Simulation summary

YCoC (P42/mmc), element: C, hole: whole by r2SCAN, with a whole hole (remark: may be 1 to 2 eV off in a magnet with no gap) => C K-edge energy at the first inflection point (full core hole) 282.1 eV, full-core-hole first-peak position in C 1s XAS 282.9 eV, position of the most intense feature in the carbon K-edge spectrum calculated with a full 1s hole 287.5 eV
Sc2Mo3Mn4Al3C6 (P-62m), element: C, hole: whole by r2SCAN, with a whole hole (remark: may be 1 to 2 eV off in a magnet with no gap) => C K-edge energy at the first inflection point (full core hole) 282.3 eV, full-core-hole first-peak position in C 1s XAS 285.6 eV, position of the most intense feature in the carbon K-edge spectrum calculated with a full 1s hole 285.6 eV